At the B3LYP-D4/C-PCM level, the first transition state for Al–N bond cleavage in Al(NH2)2(NH3)-NHAl(NH2)2(NH3) (AlN cluster model) by H3PO4 in water (3 further explicit waters, etchant at 1 mol/L, a path on which the metal first binds the new group; at this point: Al-O forms) shows a Al-N distance (bond to the leaving group) of 1.938 Å, a magnitude of the imaginary frequency of 81 cm-1, a Al-O distance (forming bond) of 2.971 Å and an angle between the forming bond and the bond to the leaving group of 76 degrees.

At the ωB97X-D3(BJ) level, the gas-phase ligand-transfer reaction leading from RhCl3 + Al(N(CH3)2)3 to Rh(N(CH3)2)Cl2 + Al(N(CH3)2)2Cl shows a Al-N distance (reacting bond in the second reactant) of 1.78 Å, a Al-N Mayer bond order (reacting bond in the second reactant) of 1.11 and a Hirshfeld charge on the Al in the second reactant of 0.58 e.

According to ωB97X-D3(BJ), an intermediate of the gas-phase ligand exchange Ir(Me-amd)(CO)2 + AlCl3 → IrCl(CO)2 + Al(Me-amd)Cl2 (singlet, with both the old and the new bonds; Me-amd: N,N'-dimethylacetamidinate) has a Al-N distance (bond that the reaction forms) of 1.87 Å and a Al-N Mayer bond order (bond that the reaction forms) of 0.83.

According to ωB97X-D3(BJ), the protolytic elimination of HF from Al(NH2)2F + NH3 to form Al(NH2)3 in the gas phase has a Al-N distance (new bond in the first product) of 1.77 Å, a Al-N Mayer bond order (new bond in the first product) of 1.17, a Hirshfeld charge on the Al in the first product of 0.60 e, a H-F distance (new bond in the second product) of 0.93 Å and a H-F Mayer bond order (new bond in the second product) of 0.97.